Q: What does r2SCAN give for substitutional Zn on an Hf site near the amorphous HfO2/amorphous InGaZnO4 interface (within a-HfO2, 0.5 Å beyond interface 2, first shell of 8 O) (remark: one site in one model; a metastable level in HSE06; the glass itself may hold the carrier; includes a wider rearrangement of the stack; involves a charge at which the stack's own anions bond to each other; not converged with the cell's size; the same calculation in HSE06 missed its lab check)?
A: The +2/+1 trap level above the valence band edge of amorphous InGaZnO4 is 0.40 eV and the +1/0 trap level above the valence band edge of amorphous InGaZnO4 is 0.67 eV.

Task: estimate the r2SCAN result for interstitial Zn near the interface in model 2 of a-SiO2 on a-InGaZnO4 (3.9 Å into the amorphous SiO2 from interface 2, bonded to 3 O at charge +2, unbonded at charge 0) (remark: one site in one model; one charge is only metastable; not converged with the cell's size; its depth differs with its charge; the same calculation in HSE06 missed its lab check).
Answer: +2/+1 trap level above the valence band edge of amorphous InGaZnO4 3.04 eV